Simulation summary

- organosilicate glass (SiCOH) with CH3/Si = 1/3 (Si30C10O55H30 model), reaction Si-O + HCl → Si-Cl + H-O of one molecule with one Si-O bond, at one 1.63 Å bond picked for a low product, with the attacked Si bonded to 3 O and 1 C, and the leaving O to 2 Si at an angle of 151° to the bond, with the molecule beside it, before it reacts: r2SCAN+rVV10 (remark: the glass is a bond-switching model) Si–O distance for the scissile bond (attacked to departing atom) 1.66 angstrom, Si(attacked)–Cl(molecule) distance 3.67 angstrom, distance between the Cl of the molecule and the transferred H 1.30 angstrom, O(leaving)–H(transferred) distance 1.79 angstrom
- unsupported (001) nanosheet comprising 6 cationic layers of orthorhombic Pca21-ZrO2, polar axis [001], 2 HF added to each side of the 27 Å² surface cell, positive and negative refer to the as-cut polarization: r2SCAN+rVV10 (remark: not checked against measurements; the film left that phase as it relaxed, and what it became depends on the search) excess stress per surface in the direction of the 5.06 Å cell edge (positive values tensile) -5.04 N/m, excess in-plane normal force per unit width per face perpendicular to the 5.06 Å cell edge (positive in tension) -5.85 N/m, absolute off-diagonal in-plane component of the excess stress tensor per face, with one axis along the 5.06 Å cell edge 0.03 N/m
- gas-phase reaction InEt → InH + C2H4: CCSD(T)//PBE0-D3(BJ) (remark: not checked against measurements) one-step enthalpic barrier at 298 K 103.7 kJ/mol
- bare Cu(111) vs. AlN(0001), surface Al atoms ¾ NH2-capped and ¼ NH3-capped, initial uptake of HfCl4 after the inhibitor acetic acid (100 Pa; a layer with a one-molecule gap in each cell wherever it stays), P_prec = 10 Pa: transition-state theory on optB88-vdW//r2SCAN+rVV10 (no better than guessing on published processes) (remark: r2SCAN+rVV10 missed its lab check on sticking probabilities; first steps on ideal surfaces, not a film's selectivity; the limits are for a further step that takes 1 s or no time; this approach missed its lab check on selectivity; uptake on Cu(111) is rough) log10 uptake-rate ratio, Cu(111) over AlN, at 350 °C (lower bound) -2.5, upper limit of log10 of the uptake rate on Cu(111) over that on AlN at 350 °C 1.0
- a-SiO2 slab with 4.1 surface OH per nm², WF6 adsorbed on a full inhibitor layer of (dimethylamino)trimethylsilane (bound by SiMe3(NMe2) + H* → SiC3H9* + C2H7N; 2.8 per nm²), less one molecule per cell,, supercell area of 1.45 nm²: r2SCAN+rVV10 (remark: not checked against measurements; one patch of a glass that a learned potential made; the slab has a lower form) E_ads of the molecule (negative = bound) -0.41 eV
- gaseous PtCl2(CO), name: carbonyldichloroplatinum: ωB97X-D3(BJ) Pt–Cl distance (center to ligand) 2.251 angstrom, distance between the platinum and carbon atoms 1.790 angstrom, C-Pt-Cl bond angle 97 °, angle between two Pt–Cl bonds 165 °
- the gas-phase dissociative electron attachment e⁻ + InClI → InI⁻ + Cl: ωB97M-V//ωB97X-D3(BJ) (remark: not checked against measurements) thermodynamic energy threshold E_thr at 0 K 1.37 eV
- SiHF3(ads) → SiHF2(ads) + F(ads) on Si-terminated PtSi(011) (axes b < a < c): r2SCAN+rVV10//rev-vdW-DF2 (remark: the same calculation in rev-vdW-DF2 missed its lab check) forward barrier E_a,fwd, referenced to the adsorbed reactant 0.76 eV, transition-state energy relative to the gas-phase reactant 0.49 eV
- single Pt-for-Mo substitution 1.5 Å under the terminating Si plane of Mo3Si(110), structural relaxation displaces platinum from the site: RPBE on rescaled rev-vdW-DF2 geometries (remark: the same calculation in rev-vdW-DF2 missed its lab check on pure metals) Pt-for-Mo substitution energy vs. solid platinum and molybdenum 0.11 eV, solute segregation energy (zero at the corresponding site 4.1 Å deep, negative where this site is more stable) -0.96 eV
- polar Pca2₁ phase of Hf0.5Zr0.5O2 with 3.12 cat.% Be and compensating vacancies on 1.56% of O sites, (001) growth plane, 0% biaxial strain, disorder represented by a single quasi-random Zr16Hf15BeO63 supercell: DFT-PBEsol (remark: not checked against measurements) calculated E_g (counting any defect levels) 3.8 eV
- gaseous Rh(C4H6)⁺, singlet, cation of: (butadiene)rhodium: ωB97X-D3(BJ) zero-point energy correction 2.435 eV
- the reaction SiI2N(C(CH3)(NCH(CH3)2))(CH(CH3)2)* → iPr-amd* + SiI2* on Co/Si-terminated CoSi(100), iPr-amd: N,N'-diisopropylacetamidinate: rev-vdW-DF2 (remark: the barrier may be too low, as DFT didn't follow the whole path) d(N–Si) at the transition state for the bond being cleaved 3.03 angstrom, abs(ν_imag) at the TS, rigid slab 30 1/cm, Bader charge on the adsorbate in the transition state (net) -0.62 e, zero-point energy contribution to the forward activation barrier -0.03 eV
- the 180° domain wall on (010) in polar orthorhombic (Pca21) Hf0.929Ce0.071O2, with the tetragonal pattern reversed and the polar layers in register, which is locally Pbca, one random arrangement of 168 sites: LDA on r2SCAN+rVV10 geometries (remark: not checked against measurements) domain wall energy density -43 mJ/m², mean barrier for the wall to move one step, held flat (with oxygen crossing the cation plane) 280 mJ/m²
- one adsorbed Cu atom at an A-type step (square microfacet) of Cu(111) with an alternating Cu–Bi step edge: transition-state theory on RPBE with r2SCAN+rVV10's prefactor (remark: the same calculation in r2SCAN+rVV10 missed its lab check on barriers; the adatom is metastable, as it's lower once it enters or rearranges the surface; the added element's arrangement is assumed; the prefactor is assumed, and may be tenfold off) exchange rate per path for step descent at 25 °C 590000 s⁻¹, exchange rate per path for step descent at 100 °C 1.2e+07 s⁻¹, exchange rate per path for step descent at 250 °C 3.8e+08 s⁻¹, exchange rate per path for step descent at 400 °C 2.6e+09 s⁻¹
- amorphous InGaZnO4 of low density (5.24 g/cm³), O atom (bonded to 2 Ga and 1 Zn; 3.84 Å from the defect) at an O vacancy holding one H (charge -1; as H on metal; the missing O was bonded to 2 Ga and 1 Zn; nearest metals Ga at 1.7 Å, Ga at 1.8 Å, Zn at 3.1 Å, Zn at 3.3 Å and In at 3.4 Å): DFT (r2SCAN) (remark: not checked against measurements; a learned potential made the glass; metals trap two of the electrons, and in HSE06 such forms are almost never as stable as charge +1; without the cell's charged background, about 0.2 eV higher per unit of positive charge; with the core hole its sign may differ) O 1s binding energy shift without final-state effects, relative to the O average in the defect-free film 0.15 eV, O 1s BE shift (initial state only, same atom, defective minus pristine) -0.01 eV
- gallium nitride, Co in an interstitial position (Co(i)): DFT (r2SCAN) minimum Co–N interatomic distance in charge state +2 2.00 angstrom, minimum Co–N interatomic distance in charge state +1 2.04 angstrom, minimum Co–N interatomic distance in charge state 0 1.83 angstrom